DFT results

Mo (Im3̄m), substitutional Cr (Mo site) at the mixed-character 1/2⟨111⟩ dislocation with 71° between line and Burgers vector, 1/2⟨111⟩(110) slip system, dislocation line along ⟨111⟩, one defect every 8.1 Å along the dislocation | DFT-PBEsol | distance from Cr to its nearest atom (in the bulk) 2.68 Å | Löwdin charge of Cr (in the bulk) 0.32 e